Simulation summary

titanium monosulphide [P6$_3$/mmc, hexagonal], +1% uniaxial strain along [0001] by DFT (PBE) -> density of states within about 0.2 eV of the Fermi level 0.580 states/eV per atom, mean Fermi velocity 2.670 10⁵ m/s, energy relative to the unstrained cell 0.938 meV/atom, uniaxial stress, positive in tension 2.322 GPa